{"formula": "SrSbO3", "sg": "#148", "xc": "BEEF-vdW", "E_form [eV/atom]": -2.11}
{"formula": "Ag2CdSiO4", "sg": "#121", "xc": "SevenNet-0 (machine-learned potential)", "G_H [GPa]": 12.74, "Hill Young's modulus E_H [GPa]": 36.57, "c11 [GPa]": 114.8, "c12 [GPa]": 88.97, "c13 [GPa]": 78.73, "c33 [GPa]": 126.0}